HfRu3Ga2 in P-3m1, (10-10) surface, ending in half a plane of HfRu over RuGa / r2SCAN / perpendicular relaxation of the outermost hafnium atoms away from the slab's central plane -0.14 Å / perpendicular relaxation of the outermost ruthenium atoms away from the slab's central plane -0.33 Å
SnSbBS$_4$(001) surface in P2$_1$, terminated by SbS over BS / r2SCAN+rVV10 / perpendicular relaxation of the outermost antimony atoms away from the slab's central plane -0.01 Å / perpendicular relaxation of the outermost sulfur atoms away from the slab's central plane 0.02 Å
β-WB(010) surface in Cmcm, terminated by B over W / r2SCAN / perpendicular relaxation of the outermost boron atoms away from the slab's central plane -0.24 Å
Ba2La(CO3)3F in P21/m, (013) surface, ending in F over 4 O / r2SCAN / perpendicular relaxation of the outermost fluorine atoms away from the slab's central plane -0.34 Å
Pb$_2$O$_3$(001) surface in P2$_1$/c, terminated by Pb (out of PbO) over O, O (out of PbO), Pb, O, O, Pb, PbO, O, O, PbO and Pb / r2SCAN / perpendicular relaxation of the outermost lead atoms away from the slab's central plane 0.01 Å
NiIr in I41/amd, (001) surface, ending in NiIr over NiIr / r2SCAN / perpendicular relaxation of the outermost nickel atoms away from the slab's central plane -0.04 Å / perpendicular relaxation of the outermost iridium atoms away from the slab's central plane -0.08 Å
HfNiGe in Pnma, (001) surface, ending in Ni over Ge / r2SCAN / perpendicular relaxation of the outermost nickel atoms away from the slab's central plane -0.26 Å
Y6Ir2O in P21/c, (010) surface, ending in 2 Y over Ir / r2SCAN / perpendicular relaxation of the outermost yttrium atoms away from the slab's central plane -0.31 Å
Bi4Te5Se in C2/m, (100) surface, ending in half a plane of TeSe over Bi / r2SCAN+rVV10 / perpendicular relaxation of the outermost selenium atoms away from the slab's central plane -0.15 Å / perpendicular relaxation of the outermost tellurium atoms away from the slab's central plane -0.18 Å
LaRh3Si2 in P6/mmm, (10-10) surface, ending in half a plane of LaRh over Si / r2SCAN / perpendicular relaxation of the outermost lanthanum atoms away from the slab's central plane -0.36 Å / perpendicular relaxation of the outermost rhodium atoms away from the slab's central plane -0.18 Å
monoclinic Ni$_3$Se$_4$(100) surface, terminated by Ni over Se / r2SCAN / perpendicular relaxation of the outermost nickel atoms away from the slab's central plane -2.40 Å
Gd$_3$Zn$_{11}$(001) surface in Immm, terminated by Gd over 2 Zn / r2SCAN / perpendicular relaxation of the outermost gadolinium atoms away from the slab's central plane -0.11 Å
Hf$_2$Ti$_3$N$_4$(0001) surface in P$\bar{3}$m1, terminated by Ti over N and Hf / r2SCAN / perpendicular relaxation of the outermost titanium atoms away from the slab's central plane -0.07 Å
LaPt$_2$ZnSi(112) surface in P4/nmm, terminated by Si over Pt / r2SCAN / perpendicular relaxation of the outermost silicon atoms away from the slab's central plane -0.06 Å
K$_6$ZnBi$_5$(011) surface in Pmmn, terminated by KBi over K / r2SCAN+rVV10 / perpendicular relaxation of the outermost bismuth atoms away from the slab's central plane -0.11 Å / perpendicular relaxation of the outermost potassium atoms away from the slab's central plane 0.27 Å
Ba6Bi3O2 in I4/mmm, (103) surface, ending in Bi over 2 Ba / r2SCAN+rVV10 / perpendicular relaxation of the outermost bismuth atoms away from the slab's central plane -0.19 Å